DFT results

| Formula | Space group | System | Functional | Theoretical band gap E_g [eV] |
|---|---|---|---|---|
| YMgAl | Imma | on the lattice of CaMgAl | HSE06 | 0.00 |
| ordered In0.5Al0.5Se | #140 | - | HSE06 | 0.00 |